Computed values

| compound | system | theory | remark | result |
|---|---|---|---|---|
| clean amorphous InGaZnO4 surface | one impact of a neutral 15 eV Ar atom, θ_i = 0°, aim point 0.1 Å off the centre of the largest gap between the top atoms, impact parameters 1.13 Å to O (1.8 Å below the top) and 1.83 Å to Zn (2.4 Å below the top), T = 0 K, depth zero at the host's topmost atom and positive inward | r²SCAN molecular dynamics | the total energy wasn't well conserved; one trajectory, not a mean; a learned potential made the glass | projectile kinetic energy E_k at time 1.3 fs 15.02 eV; projectile kinetic energy E_k at time 8.9 fs 14.88 eV; projectile kinetic energy E_k at time 16.7 fs 13.72 eV; projectile kinetic energy E_k at time 25.1 fs 9.92 eV; projectile kinetic energy E_k at time 34.9 fs 7.31 eV; projectile kinetic energy E_k at time 46.1 fs 5.97 eV |
| bare Si(100)-p(2×2) surface with asymmetric dimers | one impact of a neutral 50 eV Xe atom, incidence: normal, aim offset: 0.1 Å from the highest Si, impact parameters: 0.10 Å (Si, top) and 1.82 Å (Si, 1.4 Å below top), slab: 0 K, depth origin: highest host atom (negative = above) | r²SCAN molecular dynamics | one trajectory, not a mean | projectile kinetic energy E_k at time 1.3 fs 50.00 eV; projectile kinetic energy E_k at time 8.9 fs 49.86 eV; projectile kinetic energy E_k at time 16.5 fs 49.17 eV; projectile kinetic energy E_k at time 24.2 fs 47.13 eV; projectile kinetic energy E_k at time 32.2 fs 37.94 eV; projectile kinetic energy E_k at time 34 fs 34.46 eV |
| bare (100)-oriented TiN surface | one impact of a neutral 50 eV Ar atom, incident at 75° from the normal, on a line that passes 1.24 Å from N at the top and 1.97 Å from Ti 0.2 Å below the top, slab at 0 K, depths below the host's highest atom, negative above it | r²SCAN molecular dynamics | one trajectory, not a mean | projectile kinetic energy E_k at time 153.2 fs 43.76 eV |
| α-quartz SiO2(0001) with 9.7 geminal silanols per nm², after 6.3 exchanges per nm² of OH for Cl | one impact of a neutral 25 eV Ar atom, incident along the normal, on a line that passes 1.52 Å from Cl 0.7 Å above the top and 1.33 Å from O 2.2 Å below the top, slab at 0 K, depths below the host's highest atom, negative above it | r²SCAN molecular dynamics | one trajectory, not a mean | projectile kinetic energy E_k at time 478.9 fs 1.72 eV |
| Cl-dosed clean Cu(111), 9.1 Cl atoms/nm² | one impact of a neutral 15 eV Ar atom, polar angle 0°, aim offset 0.1 Å from the middle of the largest open gap between the top atoms, incoming line 0.09 Å from Cu (0.5 Å below top) and 1.39 Å from Cu (2.5 Å below top), 0 K substrate, depths below the host's highest atom, negative above it | r²SCAN molecular dynamics | one trajectory, not a mean | projectile kinetic energy E_k at time 1.3 fs 15.06 eV; projectile kinetic energy E_k at time 8.9 fs 15.01 eV; projectile kinetic energy E_k at time 16.6 fs 14.82 eV; projectile kinetic energy E_k at time 24.3 fs 13.86 eV; projectile kinetic energy E_k at time 34.9 fs 1.40 eV; projectile kinetic energy E_k at time 60.2 fs 2.11 eV |
| reconstructed β-Si3N4(0001) without any termination | one impact of a neutral 5 eV Cl atom, normal incidence, aimed 0.1 Å from the highest Si atom, along a line passing 0.10 Å from Si 0.6 Å below the top and 1.66 Å from N at the top, slab at 0 K, depths measured down from the host's highest atom, negative above it | r²SCAN molecular dynamics | one trajectory, not a mean | projectile kinetic energy E_k at time 119 fs 0.23 eV; projectile kinetic energy E_k at time 161.2 fs 0.10 eV; projectile kinetic energy E_k at time 203.3 fs 0.26 eV; projectile kinetic energy E_k at time 245.4 fs 0.08 eV |